With r²SCAN on r²SCAN+rVV10 geometries, we obtain for a surface W atom (bonded to 10 W, and to Al of the adsorbate; level with the adsorbate-free surface's top heavy atom; W-W 2.65 to 3.27 Å, W-adsorbate Al 2.66 Å; one of 2 alike) beside the adsorbed product of the step AlCl3 → AlCl2* + Cl* on W(110) (clean surface) (θ = 0.88 nm⁻²) (remark: the product may have lower forms) a Bader atomic charge q(W) in the electronic ground state of -0.38 e and a Bader atomic charge q(W) in the core-hole final state, hole charge counted of -0.99 e.